Simulation summary

## ZrPd15Sn4 (space group #123), 119Sn Mössbauer spectrum
DFT (r2SCAN) results
mean isomer shift against CaSnO3 or SnO2: 1.71 mm/s

## Yb4Ru7Sb6 (space group #229)
DFT (r2SCAN) results
states at the Fermi level: 0.88 per eV per atom